{"formula": "Ba:Hf₀.₅Zr₀.₅O₂ in the antipolar Pbca phase, 3.12 cation% Ba, with compensating V_O on 1.56% of O sites", "case": "clamped to the polar phase's (111) plane at 0% biaxial strain, in its own lowest orientation, one quasi-random Zr16Hf15BaO63 cell", "xc": "r2SCAN", "remark": "not checked against measurements", "energy relative to the polar Pca21 film [meV per formula unit]": -13.6}
{"formula": "clean c-TaN(100) with a distorted structure", "case": "C atom (bonded to H, C and N, and to Ta of the surface; one of 2 alike) of intact adsorbed pyrrole, coverage 0.65 per nm²", "xc": "RPBE ΔSCF on r²SCAN+rVV10 geometries", "remark": "its lab check passed, but had no case like this; the thin slab distorts; the surface is metastable, as it has a lower form; the slab is probably too thin, so it may be 0.4 eV off", "core-level C 1s binding energy (from the Fermi level, calibrated to one measured line) [eV]": 284.98}
{"formula": "ZrSiO4", "sg": "I41/amd", "case": "N on O's site next to P on Si's site, charge -2, atom: N with 1 P at 1.57 Å and 2 Zr at 2.12 to 2.16 Å, part of the defect", "xc": "PBEsol ΔSCF on r²SCAN geometries", "remark": "such values missed their lab check", "core-level N 1s binding-energy shift (relative to N on O's site at charge -1) [eV]": 0.20}
{"formula": "θ-aluminum oxide", "sg": "No. 12", "case": "nearest-neighbor Vac_Al–Mg_Al pair, charge -1, spin 3/2, on the Al site with 4 O at a mean 1.77 Å and the Al site with 6 O at a mean 1.93 Å, about Cs symmetry, nucleus: O with 3 Al at 1.92 to 1.94 Å, 1 Mg at 2.13 Å and 1 O at 2.17 Å, 3.4 Å from the atom with the most spin", "xc": "r²SCAN on HSE06 geometries", "remark": "the ground state is unsure", "quadrupole coupling eQVzz/h of ¹⁷O [MHz]": -6.11, "net spin on the atom (in its Voronoi cell) [electrons]": 0.430}
{"formula": "Rh_i in amorphous ZrSiO₄", "case": "charge +1, Fermi level at mid-gap, mean over cells' lowest sites", "xc": "r²SCAN+rVV10 on r²SCAN geometries", "remark": "not checked against measurements; a learned potential made the glass", "solution energy (against bulk Rh) [eV]": 1.71, "solution energy (against a free Rh atom) [eV]": -4.08}
{"formula": "(101̄0)-oriented AlN with one Al–NH₂ bond per surface Al and one N–H bond per surface N", "case": "etch step *Al + *NH + HF(g) + NH3(g) → *Al-F + *NH-H + NH3(g) (HF splitting its H-F bond over Al and NH, with NH3 as the proton's relay), 0.93 nm² cell", "xc": "r²SCAN+rVV10", "remark": "other bonds change too", "zero-point correction to the reaction energy (from the separated reactants to the separated products) [eV]": 0.12}
{"formula": "reaction TiCpCl3* → TiCpCl2* + Cl* on Si/Ti-terminated C54-TiSi2(131) (axes a < b < c)", "xc": "r²SCAN+rVV10//rev-vdW-DF2", "remark": "this method puts whole depositions too far uphill", "reaction energy (each species adsorbed separately) [eV]": -1.58}
{"formula": "Cu (copper)", "sg": "No. 225", "case": "random substitution of copper by tantalum, 2.9 per 100 lattice sites", "xc": "r²SCAN on PBEsol geometries", "rough share of the projected density of states at the Fermi level (on Cu) [%]": 86, "rough share of the projected density of states at the Fermi level (on Ta) [%]": 14}
{"formula": "GaN (gallium nitride)", "sg": "No. 186", "case": "PKA on the Ga sublattice, wurtzite structure, bonded to 4 N, 192-atom cell at 0 K, kicked along [0.91 -0.22 -0.69 -1], 48° from pointing at a bonded neighbour, on a line that passes 0.9 Å from the N atom 4.5 Å ahead, one trajectory after a recoil of 29.7 eV", "xc": "HSE06 on r²SCAN geometries", "remark": "not checked against measurements", "energy stored in the relaxed damage [eV]": 11.37}
{"formula": "Si₀.₅Ge₀.₅(100)-(2×1), with one F on each dimer atom", "case": "etch step (*Ge)GeF3 → *GeF + GeF2(g) (GeF2 leaving; once the site has reacted with 2 F2), 1.22 nm² cell", "xc": "HSE06-D3(BJ)//r²SCAN+rVV10", "remark": "r2SCAN+rVV10 missed its lab check on desorption; one random arrangement of the alloy; other bonds change too", "reaction energy (to the separated products) [eV]": 1.49, "desorption energy of the gaseous product [eV]": 0.69}
{"formula": "h-BN", "sg": "P63/mmc", "case": "B on N's site next to Mg on B's site, at the measured lattice, charge +2, spin 1/2, about Cs symmetry, nucleus: Mg with 3 N at 2.15 to 2.18 Å and 1 B at 2.28 Å, part of the defect, 2.28 Å from the atom with the most spin", "xc": "HSE06", "remark": "the isotropic part lacks core polarization", "principal ²⁵Mg hyperfine value (smallest in size) [MHz]": -23.9, "principal ²⁵Mg hyperfine value (middle in size) [MHz]": -24.7, "principal ²⁵Mg hyperfine value (largest in size) [MHz]": -26.0}
{"formula": "amorphous In-Ga-Zn oxide (In:Ga:Zn = 4:1:1)", "case": "O atom (neighbours Ga at 1.95 Å (which has 5 O), In at 2.14 Å (5 O), In at 2.16 Å (6 O), In at 2.20 Å (6 O)), defect-free, quenched sample 5", "xc": "LAK ΔSCF on r²SCAN geometries", "remark": "not checked against measurements; a learned potential made the glass", "core-level O 1s binding-energy shift (relative to its element's mean in the defect-free film) [eV]": 0.07}
{"formula": "the reaction AlH(CH3)2* → AlH(CH3)* + CH3* on Al-terminated γ-TiAl(110) precovered with 4.4 N(CH3)2 per nm²", "case": "1.37 nm² cell", "xc": "optB88-vdW//rev-vdW-DF2", "remark": "the same calculation in rev-vdW-DF2 missed its lab check on clean surfaces' barriers; the layer rearranges into a higher form than its reference, and a lower one may exist; only an estimate, as no saddle converged; the clean surface's value is doubtful; further bonds break past the saddle", "energy of the transition state less that on the clean surface, both relative to the gas [eV]": 1.06}
{"formula": "surface step ZrF₄* + AlI₂* → AlFI₂* + ZrF₃* at the Al-terminated (110) facet of D0_23-type ZrAl₃", "xc": "optB88-vdW//rev-vdW-DF2", "remark": "the same calculation in rev-vdW-DF2 missed its lab check", "activation barrier from the separately adsorbed reactants [eV]": 0.83}
{"formula": "O_i near the a-Al₂O₃/a-InGa₃Zn₂O₈ interface", "case": "2.2 Å into the amorphous InGa3Zn2O8 from interface 1, bonded to 1 Al + 1 In + 1 Zn at charge +2, bonded to 2 Al + 1 Ga + 1 Zn at charge -2", "xc": "HISS", "remark": "one site in one model; includes a wider rearrangement of the stack; the defect moves or rebonds away from this site; not converged with the cell's size; its depth differs with its charge; the same calculation in HSE06 missed its lab check", "effective correlation energy U (charge 0) [eV]": 2.37, "effective correlation energy U (charge -1) [eV]": -2.30}
{"formula": "CuAu-I ordered In₀.₅Ga₀.₅As", "case": "nearest-neighbor Vac_As–Sn_In pair, In and Ga in alternate (001) planes (the real alloy is mostly random), charge 0, atom: In with 3 As at 2.71 to 2.93 Å, 1 Ga at 2.90 Å and 1 Sn at 3.23 Å, 1.8 Å from the defect", "xc": "r²SCAN ΔSCF", "remark": "such values missed their lab check, which had only other elements; one k-point can split like atoms by about 0.3 eV", "core-level In 3d binding-energy shift (relative to the perfect crystal) [eV]": -0.10, "initial-state part of the In 3d shift (relative to the perfect crystal) [eV]": 0.04, "final-state (screening) part of the In 3d shift (relative to the perfect crystal) [eV]": -0.14}
{"formula": "amorphous multicomponent oxide with In, Ga and Zn cations in a mole ratio of 1:1:4", "case": "Ga atom (bonded to 4 O and 1 H; to 5 O without the defect; 1.88 Å from the defect) at an O vacancy holding one H (charge +1; as H on metal; the missing O was bonded to 2 Ga and 2 Zn; nearest metals Ga at 1.8 Å, Ga at 1.9 Å, Zn at 2.5 Å, Zn at 2.7 Å and Zn at 3.3 Å)", "xc": "LAK on r²SCAN geometries", "remark": "such values missed their lab check; a learned potential made the glass; includes a lasting rearrangement of the glass", "quadrupole coupling C_Q of ⁷¹Ga [MHz]": 17.1}
{"formula": "diffusion of the interstitial B in bulk C11b MoSi2", "xc": "r2SCAN", "remark": "not checked against measurements", "migration barrier [eV]": 2.15}
{"formula": "alpha-quartz silica", "sg": "No. 154", "case": "nearest-neighbor Vac_Si–P_Si pair, net spin 2 μB at charge +1 and 1 μB at charge 0", "xc": "DD-r²SCAN", "remark": "one vibration describes it poorly; such values missed their lab check", "Huang Rhys factor (charge +1, from the geometry of charge 0)": 44, "effective phonon energy (charge +1, along the +1/0 configuration coordinate) [meV]": 55, "Huang Rhys factor (charge 0, from the geometry of charge +1)": 70, "effective phonon energy (charge 0, along the +1/0 configuration coordinate) [meV]": 66, "emission width at 0 K (electron capture at charge +1) [eV]": 0.52, "emission width at 0 K (hole capture at charge 0) [eV]": 0.62}
{"formula": "adsorbate-free Ru(0001)", "case": "surface Ru atom (bonded to 9 Ru, and to C of the adsorbate; 0.1 Å above the adsorbate-free surface's top heavy atom) beside intact adsorbed 2,2,6,6-tetramethyl-3,5-heptanedione (enol), coverage 0.63 per nm²", "xc": "r²SCAN+rVV10", "shortest bond length Ru-Ru [Å]": 2.62, "longest bond length Ru-Ru [Å]": 2.78, "bond length Ru-C (to the adsorbate) [Å]": 2.26}
{"formula": "gaseous Zn(MeCp)", "case": "name: (methylcyclopentadienyl)zinc", "xc": "binary-encounter-Bethe (BEB) theory on G0W0 levels//ωB97X-D3(BJ)", "remark": "not checked against measurements", "electron-impact ionization rate coefficient (Maxwellian electrons, kT = 2 eV) [m³/s]": 1.1e-15, "electron-impact ionization rate coefficient (Maxwellian electrons, kT = 3 eV) [m³/s]": 6.1e-15, "electron-impact ionization rate coefficient (Maxwellian electrons, kT = 5 eV) [m³/s]": 3.1e-14, "electron-impact ionization rate coefficient (Maxwellian electrons, kT = 10 eV) [m³/s]": 1.4e-13}
{"formula": "V_O–N complex near the a-HfO₂/a-SiO₂ interface, model 2", "case": "1.0 Å into the amorphous HfO2 from interface 1", "xc": "HSE06", "remark": "one site in one model", "net spin moment (charge state 0) [μB]": 1, "length of the N atom's shortest bond, to Hf (charge state 0) [Å]": 2.130, "intrinsic atomic orbital (IAO) charge of the N atom (charge state 0) [e]": -0.66, "largest Hirshfeld spin of one atom, on N (charge state 0) [μB]": 0.73}
{"formula": "m-zirconium dioxide", "case": "nearest-neighbor Mg_Zr–C_O pair, charge 0, spin 1, on the O site with 3 Zr at a mean 2.09 Å, about C1 symmetry, nucleus: Zr with 6 O at 2.11 to 2.20 Å and 1 C at 2.36 Å, 2.36 Å from the atom with the most spin", "xc": "DD-PBE0 on HSE06 geometries", "remark": "the isotropic part lacks core polarization", "axial ⁹¹Zr hyperfine coupling b (A∥ = a + 2b) [MHz]": -5.41}
{"formula": "zinc-blende GaAs", "sg": "F-43m", "case": "interstitial Ta, charge +1, spin 1, about C3v symmetry, nucleus: As with 4 Ga at 2.47 to 2.55 Å and 1 Ta at 2.83 Å, 2.83 Å from the atom with the most spin, mean of 3 alike", "xc": "HSE06", "quadrupole coupling eQVzz/h of ⁷⁵As [MHz]": 17.8, "field-gradient asymmetry η": 0.39, "net spin on the atom (in its Voronoi cell) [electrons]": 0.094, "net p spin on the atom (in its PAW sphere) [electrons]": 0.035, "net d spin on the atom (in its PAW sphere) [electrons]": 0.002}
{"formula": "amorphous gallium zinc oxide with an atomic Ga:Zn ratio of 1:2", "case": "O atom (neighbours Ga at 1.83 Å (which has 4 O), Zn at 1.90 Å (4 O), Zn at 1.96 Å (5 O)), defect-free, quenched sample 3, 1 eV broadening, energy scale calibrated to ZnO's measured peak", "xc": "r²SCAN with a full core hole", "remark": "such values missed their lab check; a learned potential made the glass", "onset of the O K-edge absorption (where the cross-section reaches 0.25 Mb) [eV]": 532.09, "centroid of the O K-edge absorption (over 528 to 548 eV) [eV]": 538.41, "peak energy of the O K-edge absorption (1st of 3 peaks) [eV]": 534.8, "peak energy of the O K-edge absorption (2nd of 3 peaks) [eV]": 536.3, "peak energy of the O K-edge absorption (3rd of 3 peaks) [eV]": 542.4}
{"formula": "Ru_i in amorphous SnO₂", "case": "charge +4, mean over cells", "xc": "r²SCAN+rVV10 on r²SCAN geometries", "remark": "not checked against measurements; a learned potential made the glass; charge or spin leaves the guest in some cells; an electronic state is unsure; a saddle is unconfirmed; a lower path may be missing", "barrier to migrate 10 Å from its lowest site [eV]": 8.17}
{"formula": "an extra Ni atom in amorphous La2Hf2O7", "case": "charge 0, mean over cells' lowest sites", "xc": "r2SCAN", "remark": "a learned potential made the glass", "Bader charge of Ni [e]": 0.13, "net spin moment [μB]": 0.0}
{"formula": "aqueous oxidation of the Si-H bond of SiH2(NH2)-H (a cluster model of hydrogen-rich nitride or polysilazane) by peracetic acid", "case": "3 further explicit waters, etchant at 1 mol/L, multistep oxidation", "xc": "ωB97M-V/SMD//B3LYP-D4", "remark": "this method missed its lab check", "electronic energy of the reactant complex relative to the separated reactants [kJ/mol]": -29.5, "electronic energy of the intermediate relative to the separated reactants (adduct) [kJ/mol]": -78.1, "electronic energy of the second transition state relative to the separated reactants (H-O forms, Si-H breaks and O-O breaks) [kJ/mol]": -12.7, "electronic energy of the product complex relative to the separated reactants [kJ/mol]": -533.6}
{"formula": "Ni (nickel)", "sg": "No. 225", "case": "free-standing (111) slab, 0.2 nm thick,, 1 atomic layer, 300 K, current along [1-21]", "xc": "r²SCAN on rescaled PBEsol geometries", "remark": "not checked against measurements", "ballistic conductance per width (Fermi level shifted by -0.2 eV) [G₀/nm]": 6.26, "ballistic conductance per width (Fermi level shifted by -0.1 eV) [G₀/nm]": 6.48, "ballistic conductance per width (Fermi level shifted by +0.1 eV) [G₀/nm]": 6.96, "ballistic conductance per width (Fermi level shifted by +0.2 eV) [G₀/nm]": 6.65}
{"formula": "C", "sg": "Fd-3m", "case": "interstitial C, net spin 1 μB at charge +1 and 0 μB at charge 0", "xc": "HSE06", "remark": "the spin is unsure; may be a broken-symmetry spin state; such values missed their lab check", "emission width at 0 K (electron capture at charge +1) [eV]": 0.22, "emission width at 0 K (hole capture at charge 0) [eV]": 0.35}
{"formula": "F⁻-induced Ge-Si bond rupture with NH₄⁺ present in the GeH(SiH₃)₂-SiH₃ cluster model of SiGe in aqueous media", "case": "3 further explicit waters, etchant at 1 mol/L, its parts already together, direct path with no adduct", "xc": "ωB97M-V/SMD//B3LYP-D4", "remark": "this method missed its lab check", "Gibbs energy of the reactant complex relative to the separated reactants (25 °C) [kJ/mol]": 27.6, "Gibbs energy of the first transition state relative to the separated reactants (Ge-F forms, Ge-O forms and Ge-Si breaks, 25 °C) [kJ/mol]": 174.7, "Gibbs energy of the intermediate relative to the separated reactants (with the bond broken and a new group on the center, 25 °C) [kJ/mol]": 172.2, "Gibbs energy of the second transition state relative to the separated reactants (H transfer, 25 °C) [kJ/mol]": 172.3, "Gibbs energy of the product complex relative to the separated reactants (25 °C) [kJ/mol]": 51.5}
{"formula": "CH₂CC on the Al/Cu-terminated η2-CuAl(001) surface, with a the longest and b the shortest cell axis", "xc": "rev-vdW-DF2", "remark": "this method missed its lab check", "formation energy (against CH4(g) and H2(g)) [eV]": 4.14}